Task: estimate the r2SCAN result for a random mixed crystal of MnCrB (space group #140).
Answer: formation energy -0.24 eV per atom

Q: What does r²SCAN+rVV10 give for In2 S2 Se1 Si1 (space group #2)?
A: The formation energy is -0.54 eV per atom.

Task: estimate the r2SCAN result for a random mixed crystal of CaAgxPt1−xSb (x = 0.5) (space group #62).
Answer: formation energy -0.90 eV per atom

Task: estimate the r2SCAN result for a random mixed crystal of ScSe1−xAsx (x = 0.767) (space group #225).
Answer: formation energy -1.69 eV per atom

Task: estimate the r²SCAN+U result for a random mixed crystal of GdTixSc1−xO3 (x = 0.875) (space group #62).
Answer: formation energy -3.59 eV per atom

Q: What does r2SCAN give for Sc3SiSe2 (space group C2/c)?
A: The formation energy is -1.54 eV per atom.

Q: What does r2SCAN give for a random mixed crystal of (AgxCu1−x)2CdSiS4 (x = 0.75) (space group #31)?
A: The formation energy is -0.58 eV per atom.

Q: What does r2SCAN give for a random alloy of Cu2ZnSiSe0.417S3.583 (space group Pmn21)?
A: The formation energy is -0.66 eV per atom.

Q: What does r²SCAN+rVV10 give for I6 Sn2 Sr1 (space group #12)?
A: The formation energy is -0.99 eV per atom.

Task: estimate the r²SCAN+U+rVV10 result for Cl5 Li2 Ni1 (space group #63).
Answer: formation energy -1.30 eV per atom

Q: What does r²SCAN+rVV10 give for a random alloy of Pb0.867Ag0.133Te (space group Fm-3m)?
A: The formation energy is -0.39 eV per atom.

Q: What does r2SCAN give for a random alloy of Ca0.1Sr0.9MoO4 (space group I41/a)?
A: The formation energy is -2.77 eV per atom.

Task: estimate the r²SCAN+rVV10 result for Nd2BiN (space group P4/nmm).
Answer: formation energy -1.43 eV per atom

Task: estimate the r²SCAN+U result for orthorhombic Ruddlesden–Popper La4310 (space group #64).
Answer: formation energy -2.72 eV per atom

Q: What does r2SCAN give for a random mixed crystal of Sr(ScxTb1−x)2S4 (x = 0.75) (space group #62)?
A: The formation energy is -2.34 eV per atom.

Q: What does r²SCAN+U give for a random mixed crystal of BaMoxZr1−xO3 (x = 0.5) (space group #123)?
A: The formation energy is -3.16 eV per atom.

Task: estimate the r2SCAN result for a random mixed crystal of RhAl1−xMnx (x = 0.25) (space group #221).
Answer: formation energy -1.02 eV per atom

Task: estimate the r2SCAN result for CaFe2O4-type strontium scandate.
Answer: formation energy -3.65 eV per atom

Q: What does r²SCAN+rVV10 give for Bi1 I6 Sb1 (space group #5)?
A: The formation energy is -0.44 eV per atom.

Q: What does r2SCAN give for a random mixed crystal of LuNbxTa1−xO4 (x = 0.5) (space group #15)?
A: The formation energy is -3.47 eV per atom.

Q: What does r2SCAN give for Ni1 P1 Zr2 (space group #11)?
A: The formation energy is -1.08 eV per atom.

Task: estimate the r²SCAN+rVV10 result for a random mixed crystal of PbxMg1−xS (x = 0.491) (space group #225).
Answer: formation energy -1.11 eV per atom

Task: estimate the r²SCAN+rVV10 result for Ni2 Sb1 Te2 (space group #194).
Answer: formation energy -0.28 eV per atom

Q: What does r2SCAN give for Ba8 Bi4 O17 (space group #1)?
A: The formation energy is -2.18 eV per atom.

Q: What does r2SCAN give for a random alloy of La0.125Bi0.875VO4 (space group I41/amd)?
A: The formation energy is -2.26 eV per atom.

Task: estimate the r²SCAN+rVV10 result for a random mixed crystal of Sr0.762Ca2.238SnO (space group #221).
Answer: formation energy -1.80 eV per atom

Task: estimate the r²SCAN+rVV10 result for Ag1 K1 Se1 (space group #129).
Answer: formation energy -0.80 eV per atom

Q: What does r2SCAN give for K1 P2 Rh2 (space group #139)?
A: The formation energy is -0.85 eV per atom.

Task: estimate the r2SCAN result for YFeGe2 (space group P21/m).
Answer: formation energy -0.47 eV per atom

Q: What does r2SCAN give for CaLaBiFeO6 (space group Pc)?
A: The formation energy is -2.32 eV per atom.

Task: estimate the r²SCAN+U result for F6 V1 Zr1 (space group #225).
Answer: formation energy -3.66 eV per atom

Task: estimate the r2SCAN result for a random mixed crystal of CuGa(S1−xSex)2 (x = 0.75) (space group #122).
Answer: formation energy -0.60 eV per atom